{"formula": "CuAl2 (copper dialuminide)", "sg": "I4/mcm, #140", "case": "tin atoms randomly occupying aluminum lattice sites, 37% of Al sites, equivalent to 24.8 per 100 total lattice sites", "xc": "GGA-PBEsol", "shortest Sn–Sn distance [Å]": 2.86, "smallest separation between any tin atom and its nearest copper neighbour [Å]": 2.57, "smallest separation between any tin atom and its nearest aluminum neighbour [Å]": 2.74, "shortest Cu–Cu distance [Å]": 2.46, "smallest separation between any copper atom and its nearest aluminum neighbour [Å]": 2.49, "shortest Al–Al distance [Å]": 2.67}